Simulation summary

Task: estimate the r²SCAN on HSE06 geometries result for substitutional Tc on the Hf site in monoclinic hafnium oxide in P2_1/c (charge +2, spin 1/2, about C1 symmetry, nucleus: O with 1 Tc at 1.86 Å and 2 Hf at 2.23 to 2.27 Å, 1.86 Å from the atom with the most spin) (remark: in a test radical the isotropic part was over 25% off the all-electron value).
Answer: isotropic ¹⁷O HFCC -6.47 MHz and ¹⁷O anisotropic HFCC A_aniso (A∥ = A_iso + 2A_aniso) -12.8 MHz

Task: estimate the PBEsol on HSE06 geometries result for the H-F pair (H(i)–F(O)) in α-quartz germanium dioxide (charge +1, spin 1/2, about C1 symmetry, nucleus: O with 2 Ge at 1.75 to 1.76 Å, 1.76 Å from the atom with the most spin) (remark: this charge is never the stable one).
Answer: isotropic ¹⁷O HFCC -40.3 MHz, ¹⁷O anisotropic HFCC A_aniso (A∥ = A_iso + 2A_aniso) -19.1 MHz, eQV_zz/h at the ¹⁷O nucleus -6.49 MHz and spin density integrated over the atom's Voronoi cell 0.113 electrons

Q: What does HSE06 give for substitutional Tc on the Al site in corundum (alumina) (charge 0, spin 1, about C1 symmetry, nucleus: O with 3 Al at 1.84 to 2.01 Å and 1 Tc at 2.05 Å, 2.05 Å from the atom with the most spin)?
A: The isotropic ¹⁷O HFCC is -1.49 MHz, the ¹⁷O anisotropic HFCC A_aniso (A∥ = A_iso + 2A_aniso) is -2.88 MHz, the eQV_zz/h at the ¹⁷O nucleus is 2.58 MHz, the quadrupolar asymmetry parameter η_Q is 0.42, the spin density integrated over the atom's Voronoi cell is 0.033 electrons and the atomic p spin population ρ_p (PAW sphere) is 0.012 electrons.

Task: estimate the HSE06 result for substitutional Ga on the Zr site in monoclinic zirconia in P2_1/c (charge +1, spin 1, about C1 symmetry, nucleus: O with 3 Zr at 2.03 to 2.18 Å, 2.89 Å from the atom with the most spin) (remark: a lower, rearranged state exists).
Answer: isotropic ¹⁷O HFCC -2.31 MHz, ¹⁷O anisotropic HFCC A_aniso (A∥ = A_iso + 2A_aniso) -2.39 MHz, eQV_zz/h at the ¹⁷O nucleus -0.97 MHz, quadrupolar asymmetry parameter η_Q 0.55, spin density integrated over the atom's Voronoi cell 0.025 electrons and l = 0 projected spin population in the atom's PAW sphere 0.001 electrons

Q: What does DD-PBE0 on HSE06 geometries give for the Mg-In pair (Mg(Ga)–In(Ga)) in beta-gallium oxide (charge +1, spin 1, on the Ga site with 6 O at a mean 2.00 Å and the Ga site with 6 O at a mean 2.00 Å, about C1 symmetry, nucleus: O with 2 Ga at 1.91 to 2.10 Å and 1 Mg at 2.12 Å, 3.17 Å from the atom with the most spin)?
A: The isotropic ¹⁷O HFCC is -27.1 MHz, the ¹⁷O anisotropic HFCC A_aniso (A∥ = A_iso + 2A_aniso) is -65.3 MHz, the eQV_zz/h at the ¹⁷O nucleus is -14.2 MHz and the spin density integrated over the atom's Voronoi cell is 0.884 electrons.

Q: What does HSE06 give for Na on Mg's site in MgO in Fm-3m (charge 0, spin 1/2, about Cs symmetry, nucleus: O with 5 Mg at 2.13 to 2.17 Å and 1 Na at 2.23 Å, with the most spin) (remark: HSE06, which gave the structure, may spread the hole too far; its structure isn't quite that of the measured centre)?
A: The isotropic ¹⁷O HFCC is -30.5 MHz, the ¹⁷O anisotropic HFCC A_aniso (A∥ = A_iso + 2A_aniso) is -85.3 MHz, the eQV_zz/h at the ¹⁷O nucleus is -10.7 MHz, the quadrupolar asymmetry parameter η_Q is 0.00, the spin density integrated over the atom's Voronoi cell is 0.559 electrons and the l = 0 projected spin population in the atom's PAW sphere is 0.008 electrons.

Task: estimate the DD-PBE0 on HSE06 geometries result for Tc on Zn's site in wurtzite ZnO in P63mc (charge +2, spin 1/2, about Cs symmetry, nucleus: O with 3 Zn at 1.95 to 1.97 Å and 1 Tc at 2.15 Å, 2.15 Å from the atom with the most spin) (remark: the ground state is unsure; rough, as it's sensitive to the k-mesh).
Answer: isotropic ¹⁷O HFCC 1.92 MHz and ¹⁷O anisotropic HFCC A_aniso (A∥ = A_iso + 2A_aniso) -1.90 MHz

Q: What does r²SCAN on HSE06 geometries give for the Cu-Zr pair (Cu(i)–Zr(Si)) in alpha-quartz silica in P3_221 (charge +2, spin 1/2, about C1 symmetry, nucleus: O with 2 Si at 1.62 to 1.65 Å, 2.62 Å from the atom with the most spin) (remark: in a test radical the isotropic part was over 25% off the all-electron value)?
A: The isotropic ¹⁷O HFCC is -11.8 MHz and the ¹⁷O anisotropic HFCC A_aniso (A∥ = A_iso + 2A_aniso) is -3.28 MHz.

Task: estimate the DD-PBE0 on HSE06 geometries result for Sb on Hf's site in HfZrO4 in Pc (polar orthorhombic phase, Hf and Zr in alternate (001) planes, charge 0, spin 1/2, about C1 symmetry, nucleus: O with 1 Hf at 2.06 Å, 1 Sb at 2.08 Å and 1 Zr at 2.19 Å, 2.08 Å from the atom with the most spin) (remark: this charge is never the stable one).
Answer: isotropic ¹⁷O HFCC -37.8 MHz, ¹⁷O anisotropic HFCC A_aniso (A∥ = A_iso + 2A_aniso) -11.1 MHz, eQV_zz/h at the ¹⁷O nucleus -3.66 MHz and spin density integrated over the atom's Voronoi cell 0.068 electrons

Task: estimate the DD-PBE0 on HSE06 geometries result for substitutional Co on the Ti site in rutile (titanium dioxide) (charge +1, spin 1, about C1 symmetry, nucleus: O with 3 Ti at 1.93 to 1.98 Å, 2.81 Å from the atom with the most spin) (remark: this charge is never the stable one).
Answer: isotropic ¹⁷O HFCC -1.57 MHz, ¹⁷O anisotropic HFCC A_aniso (A∥ = A_iso + 2A_aniso) -1.82 MHz, eQV_zz/h at the ¹⁷O nucleus 1.61 MHz and spin density integrated over the atom's Voronoi cell 0.020 electrons